Computed values

1. hydroxylated α-cristobalite SiO2(101) (single silanols, 4.9 OH/nm²), band of the O-H stretch of OH bonded to Al (2 modes per cell) at the reacting site before the step Al-O-H* + HfCl4 → Al-O-HfCl3* + HCl (earlier: AlMe3 monomer binds at O-H and loses Me as CH4, then H2O replaces the grafted group's Me with OH, releasing CH4 (twice)), 1.6 nm² per periodic cell: r2SCAN+rVV10 (remark: such values missed their lab check in r2SCAN+rVV10) harmonic wavenumber (intensity-weighted mean) 3887 cm-1, anharmonic wavenumber (Morse estimate) 3703 cm-1, harmonic wavenumber with D in place of H 2831 cm-1